crystal & symmetry & case & method & result \\
\hline
CuAsSe4 & C2/m, monoclinic & - & vdW-DF-cx & formation energy per atom -0.01 eV atom⁻¹ \\
C2H4Te2 & Pna21, orthorhombic & - & rVV10 & ρ_calc 3.494 g/cm3; avg. NN distance rNN 1.421 Å; a 18.22 Å; unit cell dimension b 4.465 Å; c-axis length 6.620 Å; mean radius of the first coordination shell around the tellurium site 1.872 Å \\
CdAt2 & P63mc, hexagonal & - & rev-vdW-DF2 & harmonic average of the effective mass of holes over crystal directions 0.573 m₀ \\
BeTe & F-43m, cubic & -0.8% biaxial strain in the (111) plane & PBEsol & harmonic average of the effective mass of holes over crystal directions 0.277 m₀; energy difference ΔE with respect to the unstrained lattice 1.284 meV per atom; average in-plane stress (tensile positive) -1.183 GPa \\
Ag8Pb & I4/mmm, tetragonal & - & PBEsol & formation energy per atom 0.04 eV atom⁻¹ \\
Y3AlTe6 & R-3 & - & r²SCAN & formation energy per atom -1.34 eV atom⁻¹ \\
BaRhO3 & P63/mmc & - & MS-B86bl & DOS within ~0.2 eV of EF 0.554 states/eV per atom \\
BaEuAg2Cu2Ge4 & C222, orthorhombic & +2% uniaxial strain along [001] & PBEsol & spin polarisation near the Fermi level 52.62 %; largest on-site spin moment 6.744 μ_B; energy difference ΔE with respect to the unstrained lattice 1.815 meV per atom; uniaxial normal stress (compression negative) 1.478 GPa \\